With SOGGA, we obtain for Si incorporated on the Ga sublattice (Si_{Ga}) in tetragonal Ir-Ga-Al compound IrGa4Al in I4/mcm, No. 140 (site fraction 1/16) (remark: doubtful) a D(E) averaged from about 0.4 eV below to about 0.4 eV above EF of 0.358 states/eV per atom.

With r2SCAN, we obtain for a neutral vacant O site (Va_{O}) (site 2 of 2) in trigonal Ba2LaFe3O9 (barium lanthanum iron oxide) in P-3m1, No. 164 (45-atom supercell) a D(E) averaged from about 0.4 eV below to about 0.4 eV above EF of 0.224 states/eV per atom, a spin polarization around the Fermi energy of -27.79 %, a M_tot per cell of 38.74 μ_B and a largest local spin magnetic moment μ_spin of 3.760 μ_B.

With r2SCAN, we obtain for a neutral Pt antisite on the Ni site (Pt_{Ni}) in orthorhombic Co-Pt-Ni compound CoPt2Ni in Pmm2, No. 25 (32-atom supercell) a D(E) averaged from about 0.4 eV below to about 0.4 eV above EF of 0.912 states/eV per atom, a spin polarization around the Fermi energy of -59.42 %, a M_tot per cell of 28.53 μ_B and a largest local spin magnetic moment μ_spin of 2.185 μ_B.

Calculations on Ag incorporated on the Ta sublattice (Ag_{Ta}) in orthorhombic TaB (tantalum boride) in Cmcm, No. 63 (site fraction 1/14) with r2SCAN yield a D(E) averaged from about 0.4 eV below to about 0.4 eV above EF of 0.239 states/eV per atom.

With r²SCAN+rVV10, we obtain for cubic CsRbNbI6 (cesium rubidium niobium iodide) in F-43m, No. 216 a D(E) averaged from about 0.4 eV below to about 0.4 eV above EF of 0.781 states/eV per atom.

Calculations on C incorporated on the N sublattice (C_{N}) (site 5 of 7) in rhombohedral Hf5ZrVN7 (hafnium zirconium vanadium nitride) in R3m, No. 160 (C doping level: 14.3%) with GAM (remark: not the ground state; doubtful) yield a D(E) averaged from about 0.4 eV below to about 0.4 eV above EF of 0.422 states/eV per atom.

Calculations on Te incorporated on the Se sublattice (Te_{Se}) (next to 3 Cu and 1 Ti) in tetragonal TiCu6GeSe8 in I-4m2, No. 119 (site fraction 1/16) with HSE06 yield a D(E) averaged from about 0.4 eV below to about 0.4 eV above EF of 0.459 states/eV per atom.

With MS-B86bl, we obtain for a neutral vacant Zn site (Va_{Zn}) in tetragonal Ru-Ni-Zn compound RuNi6Zn in P4/mmm, No. 123 (32-atom supercell) a D(E) averaged from about 0.4 eV below to about 0.4 eV above EF of 0.924 states/eV per atom, a spin polarization around the Fermi energy of -16.46 %, a M_tot per cell of 20.01 μ_B and a largest local spin magnetic moment μ_spin of 1.430 μ_B.

With r2SCAN, we obtain for hexagonal La-Pt-Cu compound LaPtCu4 in P-6m2, No. 187 a D(E) averaged from about 0.4 eV below to about 0.4 eV above EF of 0.449 states/eV per atom.

With r2SCAN, we obtain for the neutral C interstitial (C_{i}) in filled skutterudite NdFe4P12 (34-atom supercell) a D(E) averaged from about 0.4 eV below to about 0.4 eV above EF of 0.067 states/eV per atom, a spin polarization around the Fermi energy of 51.07 %, a M_tot per cell of 6 μ_B and a largest local spin magnetic moment μ_spin of 2.768 μ_B.

Calculations on tetragonal Sc-Pd-In compound ScPd5In2 in I4/mmm, No. 139 with SCAN+rVV10 yield a D(E) averaged from about 0.4 eV below to about 0.4 eV above EF of 0.308 states/eV per atom.

Calculations on Rb incorporated on the Sr sublattice (Rb_{Sr}) (site 2 of 2) in trigonal Sr3Ti2RuO9 (strontium titanium ruthenium oxide) in P-3m1, No. 164 (site fraction 1/6) with r²SCAN+rVV10 yield a D(E) averaged from about 0.4 eV below to about 0.4 eV above EF of 0.124 states/eV per atom, a spin polarization around the Fermi energy of -98.03 %, a M_tot per cell of 5 μ_B and a largest local spin magnetic moment μ_spin of 1.551 μ_B.